NaLi2Sc3N3Cl3 [Cm], +2.4% biaxial strain in the (010) plane
functional: PBEsol
longest Li–X distance (X = first-shell neighbor): 2.313 angstrom
strain component in the direction normal to (010): -0.906 %